Relaxed structures from a DFT study of Si on Hf's site near the interface of HfO2 on Si(001)

They can include metastable forms and reference structures, such as a clean host or a free molecule. Learned potentials proposed many of the starting structures, and made any amorphous part.

A periodic cell (H4Hf38O90Si105, charge -2), relaxed in r2SCAN:
237
Lattice="10.8885 0 0 0 10.8885 0 -0.3885 -0.5417 31.6355" pbc="T T T"
O 1.309 9.307 0.146
O 1.202 4.134 0.264
Si 7.628 8.357 0.384
Si 0.162 10.458 0.41
Si 5.349 10.692 0.424
Si 2.411 3.055 0.557
Si 7.431 3.154 0.748
Si 5.824 4.956 0.73
Si 10.876 5.169 0.667
Si 2.38 8.194 0.704
Si 1.238 1.288 1.688
Si 9.319 9.451 1.695
Si 6.525 1.305 1.85
Si 9.304 3.998 1.927
Si 3.975 4.083 1.943
Si 6.69 6.771 1.905
Si 3.92 9.48 1.884
Si 1.138 6.72 1.996
Si 8.007 -0.053 3.118
Si 2.545 -0.012 3.19
Si 10.716 2.567 3.152
Si 5.269 8.092 3.235
Si 10.613 8.122 3.214
Si 5.209 2.623 3.295
Si 2.583 5.411 3.292
Si 8.046 5.44 3.301
Si 1.184 3.976 4.546
Si 1.147 9.49 4.54
Si 6.657 9.479 4.54
Si 9.351 1.263 4.561
Si 6.625 4.026 4.589
Si 3.908 6.768 4.649
Si 3.867 1.28 4.65
Si 9.374 6.767 4.674
Si 5.279 -0.081 5.929
Si 10.686 -0.075 5.946
Si 8.002 2.642 5.919
Si 10.748 5.359 5.937
Si 2.511 8.126 5.936
Si 2.516 2.652 5.968
Si 5.261 5.377 5.969
Si 7.973 8.122 5.955
Si 1.157 1.289 7.314
Si 6.633 1.282 7.303
Si 3.892 4.009 7.332
Si 9.364 4.005 7.284
Si 1.193 6.725 7.322
Si 6.626 6.75 7.315
Si 3.903 9.458 7.292
Si 9.336 9.452 7.331
Si 2.545 -0.072 8.632
Si 8.01 5.381 8.624
Si 7.973 -0.08 8.68
Si 5.261 2.63 8.664
Si 10.698 2.654 8.662
Si 2.543 5.371 8.694
Si 5.241 8.086 8.656
Si 10.693 8.07 8.669
Si 3.882 1.263 10.032
Si 9.352 1.286 10.017
Si 6.65 4.027 9.978
Si 3.914 6.728 10.049
Si 1.194 9.448 9.993
Si 6.587 9.439 10.044
Si 1.165 4.001 10.059
Si 9.345 6.698 10.052
Si 10.74 -0.069 11.339
Si 8.001 2.671 11.327
Si 5.212 -0.096 11.406
Si 2.527 2.614 11.397
Si 5.291 5.346 11.359
Si 10.708 5.358 11.436
Si 7.937 8.036 11.373
Si 2.531 8.093 11.363
Si 6.592 1.358 12.648
Si 9.347 9.44 12.614
Si 3.934 3.975 12.708
Si 1.18 1.252 12.801
Si 9.349 3.953 12.786
Si 1.227 6.733 12.763
Si 6.602 6.666 12.802
Si 3.839 9.419 12.801
Si 7.995 -0.016 13.843
Si 10.671 8.111 13.993
Si 5.26 2.635 14.1
Si 7.957 5.259 14.149
Si 2.648 5.353 14.063
Si 5.177 8.007 14.13
Si 2.507 -0.099 14.211
Si -0.144 2.631 14.18
Si 6.634 9.524 15.136
Si 9.416 6.641 15.338
Si 9.256 1.225 15.39
Si 3.96 1.259 15.531
Si 1.311 4.038 15.472
Si 1.082 9.4 15.519
Si 6.558 3.948 15.597
Si 3.904 6.628 15.647
Si 8.046 8.189 16.341
Si 0.314 5.81 16.63
Si 1.959 7.539 16.633
Si 5.556 -0.026 16.715
Si 10.196 10.43 16.706
Si 7.67 2.249 16.782
Si 2.881 2.893 16.84
Si 5.118 5.105 17.123
O 9.155 9.208 17.052
O 6.63 1.068 17.377
O 6.953 7.589 17.375
O 3.998 3.905 17.656
H 8.341 2.826 17.977
O 4.975 9.914 17.967
O 2.196 2.184 18.145
H 2.138 7.889 18.065
O -0.034 5.382 18.165
O 10.155 0.116 18.324
O 5.743 5.653 18.546
Hf 5.991 8.16 18.995
O 7.721 9.277 19.259
Si 9.018 10.263 19.372
Hf 0.952 1.39 19.494
O 1.653 10.319 19.507
O 3.932 7.956 19.566
Hf 3.657 10.073 19.677
O 10.568 2.883 19.766
O 4.37 1.118 19.937
Hf 10.144 4.922 19.921
O 8.677 6.301 19.856
O 8.31 0.756 19.961
O 6.024 3.046 20.05
Hf 3.989 3.247 20.15
O 9.93 9.196 20.24
O 2.529 4.661 20.447
Hf 6.848 5.045 20.378
O 8.518 3.862 20.584
O 5.465 9.787 20.623
Hf 6.32 0.9 20.744
O 6.582 7.272 20.684
O 2.162 2.115 20.958
O 4.855 5.139 21.035
O -0.133 0.621 21.107
Hf 3.331 6.676 21.09
Hf 8.44 7.939 21.171
Hf 9.297 2.112 21.38
O 0.378 5.324 21.518
O 1.484 7.719 21.514
Hf 0.81 9.699 21.484
O 2.898 10.206 21.626
O 7.566 9.953 21.906
O 7.38 1.98 22.113
O 4.061 2.979 22.22
Hf 1.702 3.871 22.25
O 4.424 7.718 22.3
O 6.932 5.064 22.443
O 9.162 6.412 22.405
O 5.321 0.571 22.604
O -0.229 2.949 22.621
Hf 3.303 0.972 22.691
O 10.108 8.747 22.713
Hf 5.708 9.149 22.747
O 3.053 5.491 22.912
Hf 0.195 6.808 22.975
Hf 5.068 4.602 23.184
O 7.427 8.011 23.243
O 0.981 -0.354 23.403
O 9.184 0.843 23.463
O 2.039 2.257 23.602
Hf 8.619 9.805 23.717
Hf 6.875 1.555 24.048
O 0.898 5.089 24.049
Hf 7.866 6.059 24.008
Hf 0.227 1.496 24.076
O 6.106 3.317 24.281
O 1.665 7.761 24.322
O 3.361 -0.177 24.425
O 6.68 10.422 24.43
O 5.753 6.047 24.513
O 4.989 8.647 24.743
O 9.966 6.707 24.821
Hf 2.652 6.025 24.939
O 3.709 4.263 25.087
O 8.575 4.473 25.22
Hf 1.693 9.629 25.239
O 0.278 2.897 25.52
O 5.156 1.444 25.566
O 8.88 9.662 25.692
O 0.809 0.48 25.816
O 8.002 1.554 25.793
Hf 10.55 4.845 25.756
O 7.682 7.102 25.832
Hf 4.829 10.361 25.861
Hf 5.705 7.322 26.096
Hf 4.377 3.033 26.457
O 1.449 5.699 26.542
O 3.69 6.882 26.477
Hf 9.451 7.816 26.563
O 0.377 8.771 26.689
O 3.112 9.571 26.755
Hf 7.829 3.325 26.857
O 5.967 4.201 26.895
O 6.251 9.253 27.04
Hf 8.035 -0.099 27.329
O 9.815 3.431 27.35
Hf 0.505 1.874 27.36
O 2.518 2.744 27.374
O 9.929 6.041 27.502
O 4.544 0.389 27.93
O 9.853 0.537 27.861
O 7.151 1.737 28.063
Hf 2.39 6.71 28.123
O 6.143 6.764 28.102
O 8.941 8.941 28.205
O 1.469 0.266 28.558
O 7.861 4.368 28.739
O 3.713 5.308 28.667
Hf -0.033 9.765 28.698
O 4.766 2.98 28.781
Hf 3.163 9.985 28.782
Hf 5.888 4.92 28.894
Hf 10.124 4.673 29.027
O 1.669 8.509 28.964
O 0.548 3.021 29.106
O 6.958 -0.429 29.196
Hf 2.518 3.659 29.199
O 1.236 5.416 29.184
O 4.366 8.436 29.188
Hf 6.357 8.5 29.198
Hf 5.678 1.201 29.309
O 7.476 7.344 30.478
O 10.239 10.251 30.518
O 4.441 -0.05 30.618
O 2.79 2.432 30.748
O 5.379 4.864 30.8
H 7.229 2.276 30.889
O 9.802 5.122 30.92
H 2.641 6.976 31.176
O 6.069 8.994 31.543

A periodic cell (H4Hf38O90Si105), relaxed in r2SCAN:
237
Lattice="10.8885 0 0 0 10.8885 0 -0.3885 -0.5417 31.6355" pbc="T T T"
O 1.318 9.321 0.154
O 1.196 4.125 0.252
Si 7.624 8.351 0.362
Si 0.16 10.461 0.408
Si 5.342 10.679 0.424
Si 2.413 3.053 0.521
Si 7.439 3.154 0.716
Si 5.825 4.953 0.71
Si 10.877 5.165 0.654
Si 2.385 8.193 0.679
Si 1.246 1.29 1.669
Si 9.317 9.445 1.675
Si 6.532 1.307 1.821
Si 9.305 3.992 1.908
Si 3.975 4.079 1.915
Si 6.696 6.766 1.886
Si 3.923 9.466 1.876
Si 1.146 6.717 1.969
Si 8.008 -0.053 3.094
Si 10.728 2.571 3.134
Si 2.551 -0.014 3.17
Si 5.282 8.091 3.221
Si 10.623 8.121 3.188
Si 5.217 2.625 3.267
Si 2.59 5.409 3.269
Si 8.054 5.437 3.28
Si 9.356 1.266 4.525
Si 1.192 3.98 4.523
Si 1.155 9.488 4.507
Si 6.666 9.482 4.519
Si 3.879 1.282 4.619
Si 6.631 4.027 4.558
Si 3.916 6.768 4.618
Si 9.385 6.768 4.643
Si 5.292 -0.077 5.912
Si 10.699 -0.075 5.911
Si 2.526 2.657 5.945
Si 8.007 2.651 5.891
Si 5.274 5.375 5.942
Si 10.76 5.363 5.92
Si 2.519 8.133 5.908
Si 7.989 8.13 5.935
Si 1.163 1.288 7.279
Si 6.646 1.293 7.279
Si 3.906 4.014 7.304
Si 9.37 4.01 7.256
Si 1.207 6.736 7.297
Si 6.637 6.752 7.279
Si 3.911 9.462 7.264
Si 9.357 9.463 7.305
Si 2.548 -0.067 8.612
Si 10.711 2.657 8.636
Si 8.017 5.385 8.605
Si 5.256 8.091 8.63
Si 7.995 -0.067 8.661
Si 5.279 2.646 8.651
Si 2.562 5.38 8.675
Si 10.716 8.089 8.655
Si 3.888 1.276 9.996
Si 9.364 1.306 10.007
Si 1.184 3.999 10.017
Si 6.662 4.042 9.971
Si 3.937 6.736 10.031
Si 9.361 6.711 10.014
Si 6.608 9.444 10
Si 1.216 9.458 9.99
Si -0.132 -0.051 11.338
Si 8.015 2.7 11.34
Si 7.954 8.05 11.346
Si 5.23 -0.092 11.357
Si 2.543 2.631 11.38
Si 5.309 5.362 11.372
Si 10.73 5.359 11.391
Si 2.567 8.104 11.369
Si 6.577 1.361 12.61
Si 9.355 9.447 12.589
Si 3.938 3.987 12.709
Si 1.243 6.715 12.723
Si 1.2 1.281 12.788
Si 9.377 4.006 12.777
Si 6.633 6.698 12.796
Si 3.9 9.439 12.785
Si 7.981 -0.004 13.813
Si 10.698 8.097 13.954
Si 5.261 2.632 14.106
Si 2.659 5.36 14.096
Si 2.55 -0.085 14.177
Si -0.135 2.667 14.168
Si 8.008 5.326 14.17
Si 5.24 8.049 14.155
Si 6.695 9.556 15.194
Si 9.26 1.235 15.303
Si 9.449 6.724 15.4
Si 1.127 9.383 15.409
Si 1.304 4.043 15.513
Si 6.615 3.951 15.534
Si 3.938 1.268 15.565
Si 3.951 6.664 15.64
Si 8.194 8.357 16.472
Si 2.013 7.588 16.634
Si 10.362 10.549 16.601
Si 0.353 5.853 16.672
Si 5.569 0.019 16.752
Si 7.724 2.269 16.752
Si 2.889 2.924 16.914
Si 5.197 5.101 17.053
O 9.298 9.405 17.124
O 6.617 1.161 17.331
O 7.066 7.72 17.446
O 4.039 3.97 17.574
O -0.019 0.574 17.832
H 8.41 2.855 17.932
O 5.031 9.99 18.035
H 2.188 7.995 18.052
O 0.029 5.421 18.204
O 2.378 2.371 18.385
O 5.901 5.543 18.446
Hf 6.108 8.323 19.052
Hf 0.903 1.353 19.386
O 7.864 9.22 19.45
O 4.002 7.974 19.611
O 1.685 10.318 19.67
O 10.584 2.865 19.83
Hf 3.68 10.034 19.796
O 8.092 0.832 19.946
Hf 10.173 4.877 19.928
O 8.664 6.192 19.868
O 4.264 1.104 19.989
O 5.912 3.032 20.023
Hf 3.833 3.213 20.099
Hf 6.792 5.017 20.304
Si 8.903 10.264 20.292
O 2.432 4.638 20.447
O 10.021 8.937 20.406
O 8.47 3.822 20.536
O 6.545 7.174 20.61
O 5.605 9.844 20.702
O 10.322 0.383 20.779
Hf 6.192 1.1 20.766
O 4.795 5.118 20.96
O 2.031 2.001 21.08
Hf 3.348 6.642 21.081
Hf 8.395 7.758 21.164
Hf 9.214 2.142 21.368
Hf 0.863 9.602 21.513
O 0.315 5.319 21.566
O 1.515 7.683 21.553
O 3.066 10.043 21.733
O 8.139 9.963 21.758
O 7.339 2.035 22.184
O 3.979 2.99 22.177
Hf 1.666 3.849 22.275
O 4.447 7.637 22.34
O 6.884 5.061 22.431
O 9.161 6.429 22.501
O 5.246 0.62 22.647
O -0.252 2.889 22.591
Hf 3.18 0.976 22.714
Hf 5.548 9.166 22.808
O 3.027 5.487 22.909
Hf 0.212 6.809 23.045
O 10.329 8.794 23.03
O 7.333 8.082 23.104
O 1.119 -0.11 23.201
Hf 5.022 4.59 23.158
O 9.199 0.822 23.516
O 2.044 2.344 23.706
Hf 8.661 9.776 23.768
Hf 7.815 6.046 24.02
Hf 0.205 1.542 24.103
Hf 6.829 1.531 24.094
O 0.884 5.082 24.088
O 5.96 3.275 24.313
O 6.722 10.381 24.289
O 1.708 7.771 24.352
O 3.303 -0.162 24.511
O 5.726 6.043 24.518
O 4.929 8.675 24.774
O 9.973 6.699 24.885
Hf 2.643 6.015 24.963
O 3.687 4.282 25.086
O 8.529 4.483 25.23
Hf 1.662 9.626 25.264
O 5.195 1.376 25.644
O 0.253 2.911 25.563
O 0.716 0.439 25.791
O 7.968 1.55 25.823
Hf 10.527 4.863 25.793
O 7.658 7.185 25.758
O 8.869 9.689 25.756
Hf 4.727 10.348 25.955
Hf 5.68 7.322 26.094
Hf 4.395 3.037 26.405
O 3.68 6.886 26.495
O 1.431 5.712 26.569
Hf 9.424 7.824 26.589
O 0.35 8.757 26.729
O 3.021 9.556 26.806
Hf 7.818 3.322 26.892
O 5.961 4.211 26.891
O 6.222 9.266 27.037
O 2.527 2.732 27.345
Hf 8.013 -0.086 27.358
Hf 0.492 1.868 27.373
O 9.793 3.439 27.378
O 9.89 6.046 27.534
O 9.828 0.552 27.894
O 4.481 0.363 27.978
O 7.116 1.746 28.094
Hf 2.376 6.727 28.139
O 6.158 6.769 28.075
O 8.9 8.942 28.242
O 1.441 0.265 28.564
O 3.704 5.325 28.672
Hf -0.066 9.766 28.704
O 4.748 2.988 28.765
O 7.834 4.366 28.761
Hf 5.873 4.929 28.883
Hf 3.118 9.976 28.868
Hf 10.128 4.678 29.041
O 1.636 8.511 29.016
O 0.558 3.022 29.095
O 6.912 -0.423 29.215
Hf 2.533 3.657 29.16
O 1.23 5.417 29.196
O 4.35 8.422 29.181
Hf 6.345 8.501 29.183
Hf 5.637 1.208 29.317
O 7.458 7.334 30.463
O 10.219 10.259 30.53
O 4.389 -0.069 30.64
O 2.798 2.429 30.722
O 5.358 4.868 30.793
H 7.251 2.278 30.867
O 9.783 5.134 30.931
H 2.65 6.982 31.153
O 6.063 8.987 31.547

A periodic cell (H4Hf38O90Si105), relaxed in r2SCAN:
237
Lattice="10.8885 0 0 0 10.8885 0 -0.3885 -0.5417 31.6355" pbc="T T T"
O 1.306 9.301 0.145
O 1.193 4.122 0.275
Si 7.633 8.36 0.369
Si 0.161 10.455 0.395
Si 5.361 10.701 0.412
Si 2.411 3.051 0.535
Si 7.439 3.154 0.727
Si 5.825 4.954 0.713
Si 10.874 5.166 0.655
Si 2.385 8.188 0.675
Si 1.24 1.282 1.67
Si 9.322 9.448 1.683
Si 6.536 1.309 1.838
Si 9.301 3.993 1.914
Si 3.976 4.076 1.926
Si 6.694 6.768 1.888
Si 3.925 9.474 1.857
Si 1.146 6.716 1.973
Si 10.719 2.562 3.136
Si 8.006 10.829 3.106
Si 2.546 -0.024 3.168
Si 5.27 8.089 3.216
Si 10.62 8.116 3.196
Si 5.213 2.621 3.279
Si 2.583 5.402 3.275
Si 8.043 5.431 3.287
Si 9.351 1.259 4.539
Si 1.183 3.969 4.526
Si 1.151 9.481 4.518
Si 6.656 9.471 4.521
Si 3.869 1.272 4.621
Si 6.623 4.021 4.572
Si 3.908 6.764 4.624
Si 9.376 6.759 4.646
Si 5.278 -0.092 5.916
Si 10.689 -0.087 5.928
Si 2.513 2.642 5.947
Si 7.994 2.638 5.906
Si 10.745 5.348 5.923
Si 2.506 8.119 5.921
Si 7.972 8.113 5.938
Si 5.259 5.365 5.955
Si 1.156 1.279 7.293
Si 6.628 1.273 7.288
Si 3.886 3.996 7.312
Si 9.358 3.998 7.268
Si 1.188 6.717 7.305
Si 6.623 6.74 7.294
Si 3.899 9.449 7.275
Si 9.336 9.44 7.311
Si 2.536 -0.083 8.627
Si 8 5.367 8.62
Si 5.238 8.077 8.646
Si 7.969 -0.097 8.671
Si 5.255 2.621 8.659
Si 10.697 2.644 8.651
Si 2.534 5.355 8.685
Si 10.688 8.061 8.665
Si 3.875 1.252 10.025
Si 9.35 1.271 10.001
Si 1.158 3.985 10.048
Si 6.641 4.013 9.972
Si 3.907 6.716 10.031
Si 9.336 6.688 10.042
Si 1.188 9.438 9.986
Si 6.584 9.422 10.032
Si 10.732 -0.083 11.346
Si 7.995 2.651 11.324
Si 5.207 -0.12 11.406
Si 2.516 2.602 11.401
Si 5.28 5.336 11.36
Si 10.696 5.339 11.436
Si 7.928 8.025 11.383
Si 2.525 8.081 11.362
Si 6.59 1.332 12.642
Si 9.34 9.427 12.623
Si 3.917 3.971 12.704
Si 1.171 1.236 12.805
Si 9.335 3.931 12.781
Si 1.208 6.728 12.754
Si 6.588 6.654 12.805
Si 3.837 9.394 12.802
Si 7.983 -0.037 13.878
Si 10.661 8.1 14.029
Si 5.254 2.622 14.092
Si 2.628 5.35 14.078
Si 2.503 -0.125 14.218
Si -0.162 2.612 14.189
Si 7.943 5.235 14.153
Si 5.167 7.99 14.159
Si 6.625 9.502 15.173
Si 9.253 1.207 15.415
Si 9.386 6.615 15.354
Si 3.949 1.251 15.511
Si 1.285 4.024 15.466
Si 1.088 9.386 15.548
Si 6.545 3.925 15.592
Si 3.889 6.61 15.673
Si 8.025 8.156 16.396
Si 5.536 -0.015 16.731
Si 0.292 5.79 16.655
Si 1.949 7.52 16.673
Si 10.191 10.407 16.748
Si 7.668 2.25 16.802
Si 2.841 2.858 16.827
O 9.197 9.142 17.02
Si 5.096 5.049 17.139
O 6.614 1.078 17.372
O 6.918 7.583 17.423
O 3.954 3.862 17.633
H 8.332 2.837 17.994
O 4.929 9.948 17.965
O 2.105 2.116 18.066
H 2.111 7.846 18.11
O -0.041 5.371 18.181
O 10.114 0.115 18.337
O 5.75 5.539 18.545
Hf 5.987 8.251 19.046
O 7.703 9.368 19.201
Si 9 10.313 19.432
Hf 0.939 1.415 19.526
O 1.628 10.33 19.519
O 3.933 7.99 19.571
Hf 3.631 10.111 19.702
O 10.555 2.903 19.783
O 4.355 1.149 19.933
O 8.676 6.318 19.865
O 8.3 0.812 19.994
Hf 10.139 4.937 19.956
O 6.033 3.046 20.08
Hf 4.003 3.28 20.203
O 9.898 9.214 20.267
Hf 6.851 5.061 20.389
O 2.537 4.69 20.454
O 8.516 3.884 20.617
O 5.466 9.823 20.616
O 6.585 7.298 20.68
Hf 6.307 0.947 20.763
O 2.16 2.149 20.957
O -0.155 0.633 21.116
O 4.863 5.159 21.054
Hf 3.329 6.702 21.103
Hf 8.448 7.938 21.21
Hf 9.287 2.136 21.421
O 0.387 5.346 21.533
O 1.485 7.741 21.521
Hf 0.799 9.714 21.502
O 2.89 10.229 21.638
O 7.577 9.95 21.902
O 7.368 2.007 22.146
O 4.062 2.995 22.247
Hf 1.704 3.898 22.272
O 4.43 7.748 22.3
O 9.169 6.42 22.415
O 6.934 5.081 22.459
O 5.311 0.582 22.612
O -0.222 2.974 22.638
Hf 3.295 0.98 22.723
O 10.114 8.761 22.733
Hf 5.717 9.17 22.757
O 3.057 5.521 22.919
Hf 0.204 6.828 22.994
Hf 5.071 4.628 23.205
O 7.434 8.023 23.254
O 0.986 -0.327 23.409
O 9.19 0.866 23.463
O 2.038 2.28 23.614
Hf 8.621 9.83 23.728
Hf 7.87 6.071 24.023
Hf 0.227 1.518 24.093
Hf 6.865 1.579 24.075
O 0.905 5.108 24.059
O 6.096 3.344 24.32
O 1.663 7.782 24.331
O 3.355 -0.162 24.443
O 6.69 10.439 24.429
O 5.753 6.071 24.521
O 4.993 8.669 24.745
O 9.967 6.723 24.83
Hf 2.656 6.05 24.949
O 3.706 4.287 25.086
O 8.581 4.487 25.226
Hf 1.688 9.646 25.252
O 0.285 2.916 25.534
O 5.156 1.451 25.565
O 8.889 9.68 25.699
O 0.804 0.493 25.826
O 8.01 1.573 25.799
Hf 10.554 4.862 25.763
O 7.682 7.115 25.843
Hf 4.829 10.373 25.872
Hf 5.705 7.341 26.099
Hf 4.387 3.056 26.445
O 1.451 5.718 26.549
O 3.692 6.904 26.485
Hf 9.446 7.829 26.57
O 0.378 8.784 26.709
O 3.111 9.58 26.764
Hf 7.833 3.347 26.863
O 5.969 4.227 26.9
O 6.256 9.272 27.042
Hf 8.041 -0.077 27.334
Hf 0.51 1.891 27.369
O 2.527 2.763 27.367
O 9.817 3.447 27.36
O 9.933 6.056 27.508
O 4.542 0.404 27.928
O 9.857 0.554 27.87
O 7.149 1.759 28.062
Hf 2.382 6.726 28.124
O 6.144 6.785 28.101
O 8.934 8.956 28.212
O 1.471 0.281 28.567
O 7.86 4.387 28.745
O 3.713 5.333 28.669
Hf -0.028 9.778 28.688
O 4.765 3.002 28.778
Hf 3.164 9.998 28.782
Hf 5.891 4.943 28.887
Hf 10.129 4.688 29.025
O 1.679 8.524 28.979
O 0.559 3.04 29.111
O 6.961 -0.405 29.2
Hf 2.531 3.677 29.185
O 1.238 5.431 29.194
O 4.391 8.474 29.212
Hf 6.376 8.521 29.183
Hf 5.674 1.221 29.297
O 7.482 7.347 30.472
O 10.231 10.255 30.516
O 4.448 -0.02 30.633
O 2.797 2.441 30.739
O 5.365 4.871 30.798
H 7.259 2.274 30.88
O 9.792 5.13 30.926
H 2.648 6.969 31.153
O 6.088 9.007 31.557

A periodic cell (H4Hf38O90Si105, charge -1, net moment 1 μB), relaxed in r2SCAN:
237
Lattice="10.8885 0 0 0 10.8885 0 -0.3885 -0.5417 31.6355" pbc="T T T"
O 1.198 4.127 0.247
O 1.309 9.317 0.155
Si 7.614 8.342 0.372
Si 0.156 10.461 0.423
Si 5.329 10.669 0.434
Si 2.41 3.05 0.536
Si 7.429 3.15 0.73
Si 5.818 4.95 0.725
Si 10.878 5.162 0.668
Si 2.375 8.191 0.697
Si 1.241 1.289 1.682
Si 9.309 9.44 1.681
Si 6.522 1.298 1.827
Si 9.303 3.989 1.916
Si 3.97 4.076 1.929
Si 6.69 6.762 1.898
Si 3.913 9.463 1.892
Si 1.14 6.714 1.986
Si 10.721 2.567 3.141
Si 8.003 10.83 3.099
Si 2.545 -0.014 3.181
Si 5.275 8.085 3.231
Si 10.611 8.117 3.196
Si 5.209 2.617 3.274
Si 2.586 5.406 3.279
Si 8.052 5.434 3.287
Si 9.351 1.26 4.534
Si 1.187 3.975 4.532
Si 1.147 9.485 4.516
Si 6.661 9.478 4.526
Si 3.872 1.278 4.633
Si 6.627 4.02 4.563
Si 3.912 6.763 4.632
Si 9.379 6.764 4.657
Si 5.286 -0.08 5.913
Si 10.69 -0.078 5.915
Si 8.005 2.643 5.891
Si 2.522 2.652 5.949
Si 5.27 5.371 5.943
Si 10.755 5.36 5.921
Si 2.514 8.128 5.91
Si 7.983 8.125 5.937
Si 1.158 1.283 7.282
Si 6.642 1.288 7.279
Si 3.903 4.011 7.306
Si 9.367 4.004 7.256
Si 1.204 6.731 7.298
Si 6.633 6.747 7.283
Si 3.907 9.457 7.266
Si 9.351 9.458 7.307
Si 2.546 -0.071 8.604
Si 5.275 2.64 8.642
Si 10.705 2.652 8.63
Si 8.017 5.382 8.597
Si 5.25 8.084 8.623
Si 10.712 8.082 8.646
Si 7.99 -0.069 8.654
Si 2.56 5.377 8.667
Si 3.886 1.27 9.989
Si 9.36 1.301 10.002
Si 1.18 3.996 10.009
Si 6.659 4.037 9.962
Si 3.933 6.731 10.026
Si 9.36 6.705 10.008
Si 6.604 9.44 9.992
Si 1.212 9.452 9.982
Si -0.135 -0.056 11.323
Si 5.226 -0.096 11.344
Si 8.011 2.695 11.326
Si 7.952 8.045 11.33
Si 2.541 2.626 11.364
Si 5.307 5.357 11.358
Si 10.73 5.356 11.379
Si 2.563 8.098 11.357
Si 6.575 1.355 12.598
Si 9.353 9.441 12.577
Si 3.937 3.98 12.694
Si 1.244 6.708 12.716
Si 1.198 1.276 12.773
Si 9.376 4.001 12.763
Si 6.632 6.694 12.782
Si 3.897 9.434 12.772
Si 7.98 -0.01 13.797
Si 10.695 8.091 13.938
Si 5.257 2.625 14.087
Si 2.66 5.352 14.081
Si 5.238 8.043 14.139
Si 2.546 -0.089 14.16
Si -0.134 2.663 14.152
Si 8.007 5.322 14.152
Si 6.692 9.552 15.181
Si 9.26 1.23 15.288
Si 9.447 6.719 15.385
Si 1.123 9.38 15.394
Si 6.613 3.943 15.514
Si 1.304 4.039 15.503
Si 3.935 1.264 15.552
Si 3.953 6.656 15.628
Si 8.195 8.355 16.455
Si 2.013 7.585 16.616
Si 10.361 10.546 16.588
Si 5.569 0.02 16.737
Si 7.724 2.266 16.732
Si 0.354 5.853 16.657
Si 2.89 2.921 16.901
Si 5.201 5.088 17.036
O 9.295 9.403 17.116
O 6.618 1.16 17.324
O 7.074 7.724 17.45
O 4.042 3.961 17.576
O -0.018 0.562 17.832
H 8.409 2.853 17.914
H 2.189 7.995 18.035
O 5.035 9.999 18.037
O 0.029 5.427 18.196
O 2.381 2.368 18.381
O 5.919 5.515 18.431
Hf 6.117 8.343 19.042
Hf 0.905 1.352 19.373
O 7.876 9.224 19.457
O 4.008 7.981 19.613
O 1.692 10.323 19.678
O 10.592 2.87 19.826
Hf 3.687 10.039 19.795
Hf 10.182 4.883 19.919
O 8.672 6.196 19.877
O 8.098 0.834 19.95
O 4.266 1.109 19.995
O 5.913 3.034 20.029
Hf 3.832 3.217 20.086
Hf 6.794 5.021 20.287
Si 8.913 10.268 20.299
O 2.433 4.646 20.445
O 10.028 8.936 20.425
O 8.474 3.825 20.523
O 6.543 7.175 20.591
O 5.613 9.852 20.706
O 10.329 0.387 20.78
Hf 6.197 1.107 20.769
O 4.798 5.125 20.953
O 2.033 2.009 21.076
Hf 3.355 6.648 21.08
Hf 8.385 7.762 21.164
Hf 9.22 2.151 21.357
Hf 0.872 9.609 21.519
O 0.314 5.326 21.567
O 1.522 7.689 21.56
O 3.081 10.045 21.737
O 8.152 9.97 21.765
O 7.353 2.038 22.185
O 3.979 3 22.173
Hf 1.671 3.855 22.272
O 4.456 7.638 22.342
O 6.89 5.077 22.425
O 9.166 6.452 22.512
O 5.251 0.633 22.649
O -0.252 2.892 22.59
Hf 3.183 0.988 22.711
Hf 5.537 9.179 22.817
O 3.033 5.489 22.912
Hf 0.219 6.817 23.052
O 7.323 8.091 23.1
O 10.35 8.811 23.059
O 1.131 -0.09 23.193
Hf 5.03 4.596 23.153
O 9.201 0.823 23.535
O 2.048 2.356 23.705
Hf 8.662 9.777 23.775
Hf 7.817 6.05 24.024
Hf 0.209 1.55 24.104
Hf 6.838 1.537 24.097
O 0.887 5.088 24.092
O 5.978 3.283 24.295
O 6.719 10.387 24.293
O 1.721 7.773 24.357
O 3.31 -0.155 24.509
O 5.731 6.046 24.523
O 4.928 8.68 24.782
O 9.981 6.703 24.893
Hf 2.649 6.013 24.971
O 3.696 4.281 25.098
O 8.532 4.49 25.238
Hf 1.664 9.629 25.267
O 0.258 2.918 25.567
O 5.195 1.39 25.65
O 0.72 0.446 25.79
O 7.965 1.553 25.834
Hf 10.532 4.87 25.802
O 7.663 7.195 25.757
O 8.861 9.693 25.765
Hf 4.728 10.357 25.962
Hf 5.685 7.328 26.101
Hf 4.391 3.039 26.429
O 3.687 6.889 26.5
O 1.438 5.719 26.578
Hf 9.43 7.831 26.595
O 0.351 8.767 26.722
O 3.02 9.567 26.807
Hf 7.822 3.323 26.904
O 5.966 4.209 26.899
O 6.218 9.268 27.044
Hf 8.013 -0.088 27.372
Hf 0.493 1.872 27.378
O 2.526 2.733 27.359
O 9.798 3.446 27.382
O 9.893 6.053 27.542
O 9.829 0.557 27.899
O 4.485 0.363 27.988
O 7.119 1.743 28.108
O 6.161 6.769 28.081
Hf 2.397 6.734 28.154
O 8.909 8.947 28.249
O 1.443 0.27 28.566
O 3.713 5.318 28.674
Hf -0.066 9.772 28.721
O 4.753 2.984 28.773
O 7.84 4.366 28.768
Hf 5.879 4.928 28.898
Hf 3.116 9.983 28.879
O 1.629 8.517 29.015
O 0.558 3.025 29.1
Hf 10.136 4.685 29.052
O 6.908 -0.431 29.223
Hf 2.532 3.658 29.179
O 1.24 5.422 29.201
O 4.321 8.395 29.161
Hf 6.323 8.496 29.202
Hf 5.641 1.207 29.337
O 7.444 7.327 30.465
O 10.222 10.267 30.539
O 4.379 -0.091 30.634
O 2.796 2.424 30.731
O 5.358 4.865 30.8
H 7.229 2.278 30.872
O 9.79 5.137 30.936
H 2.639 6.984 31.166
O 6.043 8.973 31.537
